With HSE06, we obtain for AlIn3P2Sb2 (space group Amm2) a calculated band gap of 0.65 eV.

Calculations on Ta4Nb7 (space group P-1) with BEEF-vdW yield a calculated band gap of 0.00 eV.

Calculations on Ti2S (space group P6_3/mmc) (at the lattice parameters of Hf2S) with PBEsol+DMFT yield a calculated band gap of 0.00 eV. Experimentally, unstrained Ti2S (Pnnm) has a band gap of 0 eV (metallic, no gap).

Calculations on Ta3WTe8 (space group P-6m2) with HSE06 yield a calculated band gap of 0.00 eV.

Calculations on SrAs2Se3S (space group P1) (P1-type order, 54% pairs of dissimilar atoms) with PBEsol+D3(BJ) yield a calculated band gap of 1.00 eV.

Calculations on SnCdSi2O7 (space group C2) with QSGW yield a calculated band gap of 6.49 eV.

With LDA, we obtain for Pb4MgS5 (space group R-3m) (ε_[11-20] = -1%, uniaxial) a calculated band gap of 0.21 eV.

With PBEsol, we obtain for Ti8SiC3 (space group R-3m) (-1.2% (10-10) biaxial strain) a calculated band gap of 0.00 eV.

With GLLB-SC, we obtain for half-Heusler PbPdZr a calculated band gap of 0.35 eV.

With HSE06, we obtain for Au2Co2TeO6 (space group C2/m) (on the lattice of Ag2Co2TeO6) a calculated band gap of 1.26 eV.

With PBEsol, we obtain for GaSeS (space group Pmna) (remark: doubtful: it relaxed to a cell whose proportions differ from the given one's by over 8%) a calculated band gap of 1.31 eV.

With GW (G0W0@HSE06), we obtain for C20H20S2 (space group P-1) (at 2 gigapascals) a calculated band gap of 4.47 eV.